First-principles data

| formula | space group | system | method | substitution energy E_sub [eV] |
|---|---|---|---|---|
| PdIn2 | C2/m | Sn at the In position (11-fold site), 1 in 24 | PBEsol | -0.12 |
| Ba3NiO4 | R-3c | La at the Ba position, 1 in 12 | r2SCAN | -1.67 |